First-principles data

compound & space group & system & theory & remark & isotropic hyperfine parameter a(⁶⁹Ga) [MHz] & b(⁶⁹Ga) (axial hf term, A∥ = a + 2b) [MHz] \\
\hline
wurtzite GaN & - & Mn-vacancy pair (Mn_Ga–V_N), charge 0, spin 5/2, about Cs symmetry, nucleus: Ga with 4 N at 1.92 to 1.97 Å, 3.25 Å from the atom with the most spin, mean of 2 alike & HSE06 & the isotropic part lacks core polarization & 7.88 & 0.67 \\
β-Ga2O3 & C2/m & Be on Ga's site next to a vacancy of Ga, charge -1, spin 1/2, on the Ga site with 4 O at a mean 1.84 Å and the Ga site with 6 O at a mean 2.00 Å, about C1 symmetry, nucleus: Ga with 5 O at 1.86 to 2.05 Å, 2.72 Å from the atom with the most spin & HSE06 & this charge is never the stable one; the ground state is unsure; the isotropic part lacks core polarization & -10.5 & 1.02 \\